α-cristobalite SiO₂(101) slab bearing 4.9 single silanols (≡Si-OH) per square nanometer of surface, band of the O-H stretch of weakly hydrogen-bonded OH bonded to Si (the lower in wavenumber of 2 such; one mode per cell) at the reacting site after the step O-Ru(C5H5)* + H2O + H2O → O-Ru(OH)* + CpH + H2O (earlier: RuCp2 binds at O-H and loses Cp as CpH), cell area 1.6 nm² | r²SCAN+rVV10 (remark: such values missed their lab check in r2SCAN+rVV10; the product may have lower forms; rough for a hydrogen-bonded group) | Morse-corrected vibrational frequency: 3505 cm-1